1. NH2-functionalized (101) face of α-cristobalite SiO2 (4.9 groups/nm²), band of the symmetric N-H stretch of weakly hydrogen-bonded NH2 bonded to Si (2 modes per cell) at the reacting site after the step N-H* + HfCl4 → N-HfCl3* + HCl, slab model with a cell area of 1.6 nm²: DFT (PBEsol) (remark: one of several forms of this termination; the product may have lower forms) average bond length for the stretching mode 1.028 Å